Calculated properties

When the (10-11) surface of NaTi2SbO6 (space group R3) is calculated with r²SCAN, the γ_surf is 0.84 J m-2.
We ran r²SCAN+rVV10 on La₅OSn₃ (space group No. 140) and found that its rigidity modulus is 32 GPa and its Young's modulus of elasticity is 78 GPa.
We ran Boltzmann equation in PET-MAD, on a structure that the potential relaxed and DFT didn't on CaRe2O8 (space group I-4) (temperature: 300) and found that its wave-like tunneling fraction of κL at 300 K from the Boltzmann transport equation with a machine learning potential is 19.23 %, its four-phonon scattering rate normalized to the total rate for heat-carrying phonons at 300 K (BTE with MLP force constants) is 12.3 %, its phonon mean free path at 50% cumulative lattice thermal conductivity at 300 K (BTE, machine-learning potential) is 10.8 nm, its κ_lat (a axis, 300 K, MLIP-BTE) is 1.15 W m-1 K-1, its lattice thermal conductivity κb at 300 K from BTE calculations with an ML potential is 1.15 W m-1 K-1 and its lattice thermal conductivity along [001] at 300 K obtained by solving the BTE with MLIP force constants is 1.23 W m-1 K-1.
When Zr4MoTc7 (space group P-3m1) (spin-orbit: if heavy) is calculated with anisotropic Eliashberg theory in r²SCAN, the superconducting transition temperature from anisotropic Eliashberg theory in r2SCAN, including any correction for spin-orbit coupling is 15.0 K.
When NbAlB4 (space group P6/mmm) is calculated with GGA-PBEsol, the enthalpy of formation is -0.43 eV/atom.
When Fe2MnSi (space group Fm-3m) is calculated with r²SCAN+DMFT at 600 K with a fixed double counting, paramagnetic, with an assumed rate for phonons, the ρ_DMFT(600 K) is 193 micro-ohm cm and the Seebeck coefficient S of the paramagnetic phase at T = 600 K from DMFT is -30 uV/K.
We ran r²SCAN on ReTiW₂ (space group No. 216) and found that its avg. imaginary dielectric constant from band-to-band transitions (800–2500 nm) is 37.0, its mean absorption cross section per unit volume of a small sphere in water at wavelengths from 700 to 1350 nm is 4.5 μm² per μm³ and its mean absorption cross section per unit volume of a small sphere in water at wavelengths from 400 to 700 nm is 11.4 μm² per μm³.
When CdN₄W₂Zn (space group No. 156) is calculated with r²SCAN+rVV10, the ρ_calc is 11.18 g/cm³, the energy relative to the most stable decomposition products is 118 meV/atom, the cohesive energy is 5.23 eV/atom and the Fermi-level density of states is 0.16 per eV per atom.
When the (112) surface of MnB (space group I41/amd) is calculated with r²SCAN, the workfunction is 4.84 eV.
We ran r²SCAN on Ir₃RhZn₂Zr₂ (space group No. 224) and found that its computed band gap Eg is 0.00 eV.
When K₂O₃Sn₂ (space group No. 59) is calculated with a photodiode's simulation (drift-diffusion, with HSE06's gap and AMSET on r²SCAN's bands), the photodetector bandwidth is 25.32 GHz, the η × f_3dB is 23.80 GHz, the saturation photocurrent per unit area is 4127.9 A/cm² and the QE at 580 nm is 94 %.
When Al₂CdN₄Si (space group No. 62) is calculated with HSE, the computed Eg^dir is 3.97 eV and the computed energy gap including spin-orbit interaction is 3.89 eV.